Computed values

We ran G0W0 from r²SCAN on K₂H₄S₃O₁₂ (Fdd2) and found that its calculated Eg,dir − Eg (G0W0, no excitonic effects) is 0.00 eV.

When nickel(III) phosphate (C2/c) (double counting: following, kelvin: 600) is calculated with PBEsol+DMFT at 600 K with no U on the anions, the DMFT magnetic-ion character of the band-edge states (lesser of the two edge values, 0 if there is no gap or a broad band defines it) is 0.0 %.